Simulation summary

r2SCAN+U+rVV10 shifted to the HSE06 gap gives K2MoO3(C2O4)·H2O in P21/c a long-wavelength index of refraction of 1.73, an ion-clamped dielectric constant of 3.00, a refractive index at 589 nm of 1.77, an optical anisotropy Δn in the long-wavelength limit of 0.115, a Δn at 589 nm of 0.121 and a reciprocal dispersive power of 28.
r2SCAN meta-GGA gives Mg2Ag9Zn in P4/mmm a real relative permittivity (n² − k²) at 633 nm of -16 and an imaginary dielectric function ε_2(633 nm) of 1.8.
r2SCAN meta-GGA gives Ge2SbTi6 in P-62m an imaginary part of the interband dielectric function at 3 eV of 16 and an imaginary part of the interband dielectric function at 5 eV of 12.
r2SCAN meta-GGA gives Ba3IrO7 in P4/mbm a 11 component of the elastic stiffness tensor in Voigt notation of 91.6 GPa, a 12 component of the elastic stiffness tensor in Voigt notation of 78.6 GPa, a 13 component of the elastic stiffness tensor in Voigt notation of 66.1 GPa, a 33 component of the elastic stiffness tensor in Voigt notation of 165 GPa, a 44 component of the elastic stiffness tensor in Voigt notation of 52.0 GPa and a 66 component of the elastic stiffness tensor in Voigt notation of 41.8 GPa.
r2SCAN meta-GGA gives Hf2BN in Cmcm a DOS at the Fermi level of 0.24 per eV per atom.
r2SCAN+U predicts that MgO4Ti2 in P1 has a 44 component of the elastic stiffness tensor in Voigt notation of 65.9 GPa, a 55 component of the elastic stiffness tensor in Voigt notation of 46.4 GPa, a 66 component of the elastic stiffness tensor in Voigt notation of 52.8 GPa, a 14 component of the elastic stiffness tensor in Voigt notation of -15.5 GPa, a 15 component of the elastic stiffness tensor in Voigt notation of -1.1 GPa and a 16 component of the elastic stiffness tensor in Voigt notation of 0.6 GPa.
r2SCAN+U shifted to the HSE06 gap gives SnVSbO6 in P42nm an index of refraction at 589 nm for light polarized perpendicular to the c-axis of 2.03 and a c-axis refractive index at 589 nm of 2.15.
r2SCAN+rVV10 predicts that C7H16NPSi in P21/m has a K/μ of 1.62, a longitudinal speed of sound of 3.61 km/s, a shear-wave speed c_s of 2.10 km/s, a mean sound velocity v_m of 2.33 km/s, a Debye temperature of 324 K and an amorphous limit of the lattice thermal conductivity of 0.95 W m⁻¹ K⁻¹.
r2SCAN meta-GGA gives Pd3AgB in Amm2 a palladium 4d density of states at the Fermi energy per eV per palladium atom of 0.23, a silver 4d density of states at the Fermi energy per eV per silver atom of 0.064 and a boron 2p density of states at the Fermi energy per eV per boron atom of 0.31.
r2SCAN meta-GGA gives Sc3FeIn3Ge2 in P-62m a plasma frequency ω_p of 1.68 eV, a root-mean-square Fermi velocity of 2.11 ×10⁵ m/s, a ρ·λ of 38.7 ×10⁻¹⁶ Ω m², an ω_p,min of 1.55 eV, a maximum plasma frequency of 1.93 eV and a ρλ product along the best axis of 30.2 ×10⁻¹⁶ Ω m².
r2SCAN meta-GGA gives Rh6Zn5In in Immm a 11 component of the elastic stiffness tensor in Voigt notation of 317 GPa, a 12 component of the elastic stiffness tensor in Voigt notation of 154 GPa, a 13 component of the elastic stiffness tensor in Voigt notation of 101 GPa, a 22 component of the elastic stiffness tensor in Voigt notation of 266 GPa, a 23 component of the elastic stiffness tensor in Voigt notation of 154 GPa and a 33 component of the elastic stiffness tensor in Voigt notation of 315 GPa.
r2SCAN meta-GGA predicts that K3NbO3S in P21/m has a d_NN(Nb–O) of 1.83 Å, a d_NN(Nb–S) of 2.36 Å and a d_NN(K–O) of 2.63 Å.